- α-cristobalite SiO2(101) with 2.4 OSiMe3 and 2.4 OH per nm², surface O atom (bonded to H and Si, and to In of the adsorbate; 3.4 Å below the adsorbate-free surface's top heavy atom) beside intact adsorbed InMe3, coverage 0.61 per nm²: r2SCAN on r2SCAN+rVV10 geometries (remark: one of several forms of this termination) ground-state q<sub>Bader</sub>(O) -1.48 e, QTAIM charge of O in the presence of the core hole, including the hole's charge -1.02 e
- hydroxylated (-111) surface of monoclinic HfO<sub>2</sub> with 2.3 terminal and 2.3 bridging OH groups per nm², surface O atom (bonded to 2 Hf, and to C of the adsorbate; 0.9 Å below the adsorbate-free surface's top heavy atom) beside intact adsorbed MeCHO, surface coverage 0.76 nm⁻²: r2SCAN on r2SCAN+rVV10 geometries (remark: a bond of the surface opens) ground-state q<sub>Bader</sub>(O) -1.24 e, QTAIM charge of O in the presence of the core hole, including the hole's charge -0.75 e